## ordered BTa<sub>0.5</sub>Nb<sub>0.5</sub>O<sub>4</sub> (Pmma), superlattice period 2 + 2
SevenNet-0 (machine-learned potential) results
formation energy: -2.62 eV per atom

## ordered Hf<sub>0.5</sub>Ti<sub>0.5</sub>SeTe<sub>0.5</sub>S<sub>0.5</sub> (P3m1), superlattice period 1 + 1
DFT-LDA results
remark: doubtful
D(E) averaged from about 0.4 eV below to about 0.4 eV above E<sub>F</sub>: 0.251 states/eV per atom

## ordered InI<sub>0.5</sub>Br<sub>0.5</sub> (Amm2), superlattice period 1 + 1
DFT (PBEsol) results
remark: doubtful
⟨ε<sub>∞</sub>⟩: 10.31
mean long-wavelength refractive index: 3.211

## Al4P2AsSb (Cm)
DFT (PBEsol) results
ρ: 3.296 g/cm³
average nearest-neighbour interatomic distance: 2.418 Å
unit-cell parameter a: 13.37 Å
lattice parameter b: 4.024 Å
unit-cell parameter c: 6.971 Å
β (conventional cell): 100.0 °

## ScAlIn2N4 (P2/m), 1 + 1 superlattice
PET-OMat-S (machine-learned potential) results
incompressibility: 180 GPa

## WO<sub>2</sub> (tungsten oxide), atomically thin sheet, bilayer, one layer rotated by 180°, O directly above W
DFT-LDA results
calculated smallest valence-to-conduction band gap at the same k-point: 1.661 eV

## hexagonal close-packed Ru
PW91 results
D(E) averaged from about 0.4 eV below to about 0.4 eV above E<sub>F</sub>: 0.862 states/eV per atom

## ordered Hf<sub>0.25</sub>Zr<sub>0.25</sub>Ti<sub>0.5</sub>Si (Pm), superlattice period 1 + 1
PET-OMat-S (machine-learned potential) results
shear modulus (VRH average): 90.99 GPa
modulus of elasticity (Hill average): 225.8 GPa
maximum zone-centre vibrational frequency of the computational cell: 414.8 cm-1
Poisson's ratio (Voigt–Reuss–Hill average): 0.241
longitudinal sound velocity v<sub>l</sub> (polycrystalline): 6.612 km s⁻¹
polycrystalline transverse sound velocity: 3.865 km s⁻¹

## MoS<sub>2</sub> (molybdenum sulfide), atomically thin sheet, parallel bilayer, S-on-S stacking
HSE06 hybrid DFT results
calculated E<sub>gap</sub>: 2.19 eV

## Mg-Nb compound MgNb<sub>3</sub> (Pm-3n)
DFT (PBEsol) results
unit-cell parameter a: 5.224 Å
ρ: 7.058 g/cm³
average nearest-neighbour interatomic distance: 2.689 Å
mean separation ⟨d⟩ between magnesium and its 12 closest neighbors: 2.920 Å

## ordered AlTe<sub>0.5</sub>Se<sub>0.5</sub>, atomically thin sheet, bilayer, 180° twist, Se above a hollow site
HSE06@PBE results
calculated E<sub>gap</sub>: 2.02 eV

## In2AlGaP2As2 (Pm), 1 + 1 superlattice
MS2 results
directionally averaged hole effective mass (harmonic mean): 0.143 m0

## ordered Hf<sub>0.25</sub>Ti<sub>0.25</sub>Zr<sub>0.5</sub>N (P-6m2), superlattice period 3 + 3
PET-OMAD-S (machine-learned potential) results
formation energy: -1.88 eV per atom

## SnPbCSi (Pmm2), superlattice period 1 + 1
r2SCAN meta-GGA results
formation energy: 0.85 eV per atom

## CrFeCN (P3m1), 1 + 1 superlattice
PET-OMat-S (machine-learned potential) results
elastic stiffness c44: 22.92 GPa
maximum zone-centre vibrational frequency of the computational cell: 635.1 cm-1
Poisson's ratio (Voigt–Reuss–Hill average): 0.432
longitudinal sound velocity v<sub>l</sub> (polycrystalline): 6.393 km s⁻¹
polycrystalline transverse sound velocity: 2.206 km s⁻¹
elastic Debye temperature θ<sub>D</sub>: 352.4 K

## SnSeTe, atomically thin sheet, parallel bilayer, Te-on-Te stacking
DFT (PBE) results
remark: doubtful
electron work function: 5.58 eV

## PtNiSi<sub>2</sub> (platinum nickel silicide) (Pmn2<sub>1</sub>)
r2SCAN meta-GGA results
D(E) averaged from about 0.4 eV below to about 0.4 eV above E<sub>F</sub>: 0.250 states/eV per atom

## ordered MgS<sub>0.5</sub>Te<sub>0.5</sub> (R3m)
SevenNet-0 (machine-learned potential) results
volume per atom: 28.4 Å³/atom

## orthorhombic SiS<sub>2</sub>
PBE+D3(BJ) results
maximum zone-centre vibrational frequency of the computational cell: 611.5 cm-1

## VTaC<sub>2</sub> (vanadium tantalum carbide) (R-3m)
SevenNet-l3i5 (machine-learned potential) results
formation energy: -0.53 eV per atom

## HfMoC<sub>2</sub> (hafnium molybdenum carbide) (P-3m1)
DFT (PBE) results
calculated E<sub>gap</sub>: 0.00 eV

## ordered Cd<sub>0.25</sub>Zn<sub>0.75</sub>Se<sub>0.25</sub>S<sub>0.25</sub>Te<sub>0.5</sub> (P3m1), superlattice period 1 + 1
PET-OMat-S+D3(BJ) (machine-learned potential) results
formation energy: -0.47 eV per atom

## BiSbSTe<sub>2</sub>, atomically thin sheet, bilayer, one layer rotated by 180°, Te directly above Sb
HSE06@PBE results
remark: doubtful
electron affinity χ: 4.16 eV

## SnPbSSe (P3m1), superlattice period 1 + 1
PET-MAD-S 1.6 (machine-learned potential) results
incompressibility: 24 GPa